## AlV2C in P6_3/mmc, no. 194, Zr diffusion by exchange with a vacancy, occupying the Al lattice site, associated with a missing Al atom
RPBE on r2SCAN geometries results
remark: the same calculation in r2SCAN missed its lab check; an upper bound; diffusion in real samples may be far faster
activation energy of diffusion with equilibrium vacancies (against bulk Al): 3.45 eV

## AlRh in Pm-3m, no. 221, Ga diffusion by exchange with a vacancy, at a Rh lattice site with a paired Rh vacancy, rich limits bounded by the pure elements or by spontaneously forming vacancies, no competing compounds included
PBEsol on r2SCAN geometries results
remark: the same calculation in r2SCAN missed its lab check; an upper bound; diffusion in real samples may be far faster
activation energy of diffusion with equilibrium vacancies (Rh-rich): 5.17 eV
activation energy of diffusion with equilibrium vacancies (Al-rich): 3.24 eV